{"compound": "OH-terminated α-cristobalite SiO2(101) bearing 4.9 single Si–OH groups per square nanometer", "system": "In atom (in C2H8HfInO3; bonded to 2 C and 2 O) of the adsorbed product of the step Hf-O-H* + InMe3 → Hf-O-InMe2* + CH4 (earlier: HfCl4 binds at O-H and loses Cl as HCl, then H2O replaces the grafted group's Cl with OH, releasing HCl (three times)), θ = 0.61 nm⁻²", "method": "PBEsol ΔSCF on r2SCAN+rVV10 geometries", "remark": "not checked against measurements; the product may have lower forms", "In 3d5/2 binding energy shift relative to In bonded to 3 C in gas-phase trimethylindium [eV]": 0.01}
{"compound": "In2O3(111) (bixbyite, hydroxylated, bridging OH: 3.4 nm⁻²)", "system": "surface In atom (bonded to 5 O; 1.5 Å below the adsorbate-free surface's top heavy atom) beside the adsorbed product of the step O-H* + HfCl4 → O-HfCl3* + HCl, θ = 0.56 nm⁻²", "method": "HSE06 ΔSCF on r2SCAN+rVV10 geometries", "remark": "its lab check passed, but had no case like this; the product may have lower forms", "In 3d5/2 binding energy shift relative to the substrate peak [eV]": 0.55}